Simulation summary

compound & symmetry & system & theory & remark & formation energy with Fermi level in mid gap [eV] \\
\hline
β-La₂WO₆ & - & Mg at the La position, Wyck. 4a, frac. coords. 0.24 0.05 0.17, most defect-favoring growth limit & r²SCAN with HSE06 band edges & - & 0.83 \\
monoclinic InSiSe₃ & C2/m, monoclinic & Br at the Se position, Wyckoff position 4i (0.31, 0, 0.39), at the chemical potential limit that most favours the defect & r²SCAN+rVV10 with HSE06 band edges & - & 0.72 \\
CaCrO4 & I41/amd & La on Ca's site, in the growth that favours it most & r²SCAN with HSE06 band edges & further charges may be stable; Its formation energy is below zero at every Fermi level, so either the crystal takes up this defect in bulk, or a competing phase that would limit it isn't listed & -1.03 \\
ε-bismuth oxide & - & Eu at the Bi position, under the most favorable growth conditions for the defect & r²SCAN with HSE06 band edges & - & 1.23 \\
orthorhombic Ag₂SnTeSe₂ & Cmc2₁, orthorhombic & F at the Te position, under the most favorable growth conditions for the defect & r²SCAN+rVV10 with HSE06 band edges & - & 1.43 \\
orthorhombic MgZn₃O₄ & Pmn2₁, orthorhombic & Li at the Zn position, Wyckoff site 4b, x = 0.25, y = 0.33, z = 0.5, growth conditions minimizing the defect formation energy & r²SCAN with HSE06 band edges & further charges may be stable & 0.84 \\
ZnAs & Pbca & Te on As's site, in the growth that favours it most & r²SCAN with HSE06 band edges & further charges may be stable & 1.17 \\
monoclinic HfO2 & P21/c & interstitial N, in the growth that favours it most & r²SCAN with HSE06 band edges & further charges may be stable & 5.27 \\
Cd4TeSe3 & P-43m & Se vacancy, in the growth that favours it most & r²SCAN+rVV10 with HSE06 band edges & further charges may be stable & 1.09 \\
orthorhombic IrPTe & Pbca, orthorhombic & C at the P position, under the most favorable growth conditions for the defect & r²SCAN with HSE06 band edges & further charges may be stable & 3.27 \\
SrZr4(PO4)6 & R-3 & Li on Sr's site, in the growth that favours it most & r²SCAN with HSE06 band edges & further charges may be stable & -0.24 \\
LaY3O6 & C2 & Cl on O's site, site 4c at 0.16 0.41 0.02, in the growth that favours it most & r²SCAN with HSE06 band edges & further charges may be stable & 0.47 \\
rhombohedral lithium hexafluorotantalate & R3̄, rhombohedral & vacancy on the F sublattice, under the most favorable growth conditions for the defect & r²SCAN with HSE06 band edges & - & -0.59 \\
triclinic Y₂MoO₃(SeO₃)₃ & P1̄, triclinic & N at the O position, Wyckoff position 2i (0.08, 0.6, 0.38), at the chemical potential limit that most favours the defect & r²SCAN with HSE06 band edges & - & 4.12 \\
spinel magnesium scandium selenide & Fd3̄m, cubic & H in an interstitial position, under the most favorable growth conditions for the defect & r²SCAN with HSE06 band edges & - & 1.63 \\
Bi3TaO7 & P-1 & interstitial O, in the growth that favours it most & r²SCAN with HSE06 band edges & further charges may be stable & 0.87 \\
β-PbO & Pbcm & Pm on Pb's site, in the growth that favours it most & r²SCAN+rVV10 with HSE06 band edges & - & 0.86 \\
β-mercury sulfide & - & S self-interstitial, under the most favorable growth conditions for the defect & r²SCAN+rVV10 with HSE06 band edges & further charges may be stable & 1.04 \\
Mg3HgTe4 & P-43m & interstitial Te, in the growth that favours it most & r²SCAN+rVV10 with HSE06 band edges & - & 1.69 \\
tetragonal KAgO & I4/mmm, tetragonal & Cl at the O position, under the most favorable growth conditions for the defect & r²SCAN with HSE06 band edges & - & 2.58 \\
monoclinic strontium aluminum fluoride & P2₁/c, monoclinic & Al self-interstitial, under the most favorable growth conditions for the defect & r²SCAN with HSE06 band edges & further charges may be stable & -1.31 \\
CuAuSe4 & P21/m & S on Se's site, site 2e at 0.65 0.25 0.07, in the growth that favours it most & r²SCAN with HSE06 band edges & - & 0.19 \\
rhombohedral HgCdTeSe & R3m, rhombohedral & vacancy on the Cd sublattice, under the most favorable growth conditions for the defect & r²SCAN+rVV10 with HSE06 band edges & - & 1.05 \\
monoclinic Zr₂SeS₃ & C2/m, monoclinic & Se-on-S antisite defect, Wyckoff position 4i (0.13, 0, 0.19), at the chemical potential limit that most favours the defect & r²SCAN+rVV10 with HSE06 band edges & - & 0.00 \\
zinc blende magnesium selenide & - & Li in an interstitial position, under the most favorable growth conditions for the defect & r²SCAN+rVV10 with HSE06 band edges & - & -0.49 \\
novgorodovaite (Ca₂(C₂O₄)Cl₂·2H₂O) & - & vacancy on the O sublattice, lattice site 4h, frac. coords 0 0.19 0.5, host decomposition products as atomic reservoirs & r²SCAN with HSE06 band edges & - & 1.65 \\
half-Heusler DyNiBi & - & O at the Bi position, under the most favorable growth conditions for the defect & r²SCAN with HSE06 band edges & - & 4.79 \\
ZnMoTeO6 & P21212 & N on O's site, site 4c at 0.24 0.18 0.21, in the growth that favours it most & r²SCAN+rVV10 with HSE06 band edges & further charges may be stable & 3.18 \\
Ba2InSbO6 & Fm-3m & F on O's site, in the growth that favours it most & r²SCAN with HSE06 band edges & - & -0.58 \\
Mg2SnSiAs4 & I-4 & Sb on Sn's site, in the growth that favours it most & r²SCAN+rVV10 with HSE06 band edges & - & 0.81 \\
rhombohedral Re₆Se₇I₄ & R3c, rhombohedral & Te at the I position, 6a position, fractional coordinates 0, 0, 0.14, equilibrated with the crystal's decomposition phases & r²SCAN+rVV10 with HSE06 band edges & further charges may be stable & -0.28 \\
hexagonal Rb₂ThF₆ & P6̄2m, hexagonal & H in an interstitial position, under the most favorable growth conditions for the defect & r²SCAN with HSE06 band edges & - & 1.11 \\